Calculated properties

- AgCuAl2O4 (P-6m2), Er on Ag's site: r2SCAN with HSE06 band edges (remark: further charges may be stable) number of unpaired spins in the +2 charge state (4f electrons not counted) 0.00, number of unpaired spins in the +1 charge state (4f electrons not counted) 1, number of unpaired spins in the 0 charge state (4f electrons not counted) 0.00